indium zinc oxide (amorphous, 1 In per 1 Zn), O atom (bonded to 1 In and 3 Zn at 1.93 to 2.17 Å), sample 3, generated by quenching, no defect introduced by HSE06 on r²SCAN geometries (remark: such values missed their lab check; a learned potential made the glass; the sign means little, as η is near 1) → ¹⁷O C_Q -2.92 MHz
amorphous indium gallium zinc oxide with an atomic ratio of In:Ga:Zn = 2:1:3, O atom (bonded to 3 In and 1 Zn; 3.70 Å from the defect) at interstitial H (charge -1; as a hydroxyl; nearest metals Zn at 2.3 Å, Zn at 2.4 Å, Zn at 2.5 Å, In at 2.5 Å and Zn at 2.7 Å) by LAK on r²SCAN geometries (remark: such values missed their lab check; a learned potential made the glass; it may ionize in a larger cell; metals trap two of the electrons, and in HSE06 such forms are almost never as stable as charge +1; includes a lasting rearrangement of the glass) → ¹⁷O C_Q 1.46 MHz
amorphous indium gallium zinc oxide with an atomic ratio of In:Ga:Zn = 1:3:6, O atom (bonded to 1 In, 2 Ga and 1 Zn at 1.86 to 2.46 Å), sample 4, generated by quenching, no defect introduced by LAK on r²SCAN geometries (remark: such values missed their lab check; a learned potential made the glass) → ¹⁷O C_Q 2.34 MHz
non-crystalline InGaZnO$_{4}$, O atom (neighbours Ga at 1.88 Å (which has 5 O), Zn at 1.96 Å (4 O), In at 2.18 Å (5 O); 2.68 Å from the defect) at interstitial H (charge -1; as H on metal; nearest metals In at 1.9 Å, In at 1.9 Å, Ga at 2.8 Å, Ga at 2.8 Å and Zn at 3.2 Å) by r2SCAN (remark: such values missed their lab check; a learned potential made the glass; usually not the lowest form at this charge; includes a lasting rearrangement of the glass) → ¹⁷O C_Q 3.51 MHz, η (EFG) 0.24
indium zinc oxide (amorphous, 1 In per 3 Zn), O atom (bonded to 2 In and 2 Zn; 3.68 Å from the defect) at an O vacancy holding one H (charge -1; as H on metal; the missing O was bonded to 1 In and 3 Zn; nearest metals Zn at 1.5 Å, Zn at 2.0 Å, Zn at 2.1 Å, In at 2.1 Å and In at 3.5 Å) by HSE06 on r²SCAN geometries (remark: such values missed their lab check; a learned potential made the glass; it may ionize in a larger cell; metals trap two of the electrons, and in HSE06 such forms are almost never as stable as charge +1; the sign means little, as η is near 1) → ¹⁷O C_Q -2.13 MHz
amorphous In-Ga oxide (In:Ga = 2:1), O atom (bonded to 2 In and 1 Ga; to 1 In and 2 Ga without the defect; 3.68 Å from the defect) at an O vacancy (charge +2; the missing O was bonded to 1 In and 2 Ga; nearest metals Ga at 2.3 Å, Ga at 2.4 Å, In at 2.4 Å, Ga at 3.1 Å and Ga at 3.1 Å) by r2SCAN (remark: such values missed their lab check; a learned potential made the glass; the structure isn't a minimum in HSE06; includes a lasting rearrangement of the glass) → ¹⁷O C_Q 5.90 MHz, η (EFG) 0.58
non-crystalline In$_{2}$O$_{3}$, O atom (bonded to 4 In; 3.81 Å from the defect) at an O vacancy holding one H (charge +1; as H on metal; the missing O was bonded to 3 In; nearest metals In at 2.1 Å, In at 2.3 Å, In at 3.1 Å, In at 3.7 Å and In at 3.9 Å) by r2SCAN (remark: such values missed their lab check; a learned potential made the glass; includes a lasting rearrangement of the glass; the sign means little, as η is near 1) → ¹⁷O C_Q 2.69 MHz, η (EFG) 0.95
amorphous indium gallium zinc oxide with an atomic ratio of In:Ga:Zn = 1:1:4, O atom (bonded to 1 In and 2 Zn; 3.74 Å from the defect) at an O vacancy holding two H (charge +2; as one H on metal and a hydroxyl; the missing O was bonded to 1 In and 3 Zn; nearest metals Zn at 1.9 Å, Zn at 2.0 Å, Zn at 2.4 Å, In at 2.6 Å and Ga at 3.1 Å) by LAK on r²SCAN geometries (remark: such values missed their lab check; a learned potential made the glass) → ¹⁷O C_Q 4.94 MHz
amorphous indium gallium zinc oxide with an atomic ratio of In:Ga:Zn = 1:1:2, O atom (of a hydroxyl; neighbours Zn at 2.09 Å (which has 4 O), In at 2.32 Å (5 O); H at 0.975 Å; 0.98 Å from the defect) at an O vacancy holding two H (charge +2; as one H on metal and a hydroxyl; the missing O was bonded to 3 In and 1 Zn; nearest metals Zn at 1.9 Å, In at 2.0 Å, In at 2.3 Å, In at 2.9 Å and Zn at 3.7 Å) by r2SCAN (remark: such values missed their lab check; a learned potential made the glass) → ¹⁷O C_Q -5.52 MHz, η (EFG) 0.89
indium zinc oxide (amorphous, 1 In per 2 Zn), O atom (bonded to 2 In and 2 Zn; 2.82 Å from the defect) at interstitial H (charge -1; as H on metal; nearest metals Zn at 1.7 Å, Zn at 1.7 Å, Zn at 1.8 Å, Zn at 2.8 Å and In at 3.2 Å) by HSE06 on r²SCAN geometries (remark: such values missed their lab check; a learned potential made the glass; it may ionize in a larger cell; usually not the lowest form at this charge) → ¹⁷O C_Q 1.94 MHz
gallium zinc oxide (amorphous, 2 Ga per 1 Zn), O atom (neighbours Zn at 1.88 Å (which has 4 O), Zn at 1.91 Å (4 O), Zn at 1.95 Å (5 O); 2.32 Å from the defect) at an O vacancy (charge 0; the missing O was bonded to 2 Ga and 2 Zn; nearest metals Ga at 1.4 Å, Ga at 1.6 Å, Zn at 2.1 Å, Zn at 2.6 Å and Ga at 3.4 Å) by LAK on r²SCAN geometries (remark: such values missed their lab check; a learned potential made the glass) → ¹⁷O C_Q 4.83 MHz, η (EFG) 0.43
amorphous indium gallium zinc oxide with an atomic ratio of In:Ga:Zn = 4:2:3, O atom (bonded to 1 In and 2 Zn at 1.89 to 2.04 Å), sample 2, generated by quenching, no defect introduced by r2SCAN (remark: such values missed their lab check; a learned potential made the glass) → ¹⁷O C_Q 3.92 MHz, η (EFG) 0.57
non-crystalline Ga$_{2}$O$_{3}$, O atom (bonded to 3 Ga; 3.39 Å from the defect) at interstitial H (charge +1; as a hydroxyl; nearest metals Ga at 2.3 Å, Ga at 2.3 Å, Ga at 2.8 Å, Ga at 2.8 Å and Ga at 3.2 Å) by r2SCAN (remark: such values missed their lab check; a learned potential made the glass; the sign means little, as η is near 1) → ¹⁷O C_Q -3.97 MHz, η (EFG) 0.95
gallium zinc oxide (amorphous, 1 Ga per 1 Zn), O atom (bonded to 1 Ga and 3 Zn; 3.97 Å from the defect) at an O vacancy holding two H (charge 0; as two H on metals; the missing O was bonded to 2 Ga and 2 Zn; nearest metals Ga at 1.9 Å, Zn at 2.3 Å, Zn at 2.7 Å, Zn at 3.0 Å and Ga at 3.0 Å) by LAK on r²SCAN geometries (remark: such values missed their lab check; a learned potential made the glass; the sign means little, as η is near 1) → ¹⁷O C_Q -2.61 MHz
amorphous indium gallium zinc oxide with an atomic ratio of In:Ga:Zn = 1:3:2, O atom (bonded to 2 In and 1 Ga; to 3 In and 1 Ga without the defect; 3.34 Å from the defect) at interstitial H (charge -1; as a hydroxyl; nearest metals Zn at 2.4 Å, In at 2.7 Å, In at 2.8 Å, Ga at 2.8 Å and Ga at 3.0 Å) by r2SCAN (remark: such values missed their lab check; a learned potential made the glass; it may ionize in a larger cell; metals trap two of the electrons, and in HSE06 such forms are almost never as stable as charge +1) → ¹⁷O C_Q 4.58 MHz, η (EFG) 0.74
amorphous indium gallium zinc oxide with an atomic ratio of In:Ga:Zn = 3:1:1, O atom (bonded to 3 In and 1 Zn; 3.10 Å from the defect) at an O vacancy (charge 0; the missing O was bonded to 2 In, 1 Ga and 1 Zn; nearest metals In at 1.4 Å, Ga at 1.7 Å, Zn at 2.5 Å, In at 2.5 Å and In at 3.7 Å) by LAK on r²SCAN geometries (remark: such values missed their lab check; a learned potential made the glass) → ¹⁷O C_Q 2.21 MHz